[HSE06] Sr₃TcO₆ (space group P2₁/c): theoretical smallest direct gap = 1.24 eV
[HSE06] RaThAs₂ (space group R3̄m): theoretical smallest direct gap = 0.97 eV, theoretical band gap in the presence of spin-orbit coupling = 0.57 eV, theoretical smallest direct gap including spin–orbit coupling (SOC) = 0.70 eV
[HSE06] double perovskite Cs₂AgAsCl₆: theoretical smallest direct gap = 3.23 eV, theoretical band gap in the presence of spin-orbit coupling = 2.05 eV
[r2SCAN] KSi₂N₃ (space group Cmc2₁): theoretical smallest direct gap = 4.69 eV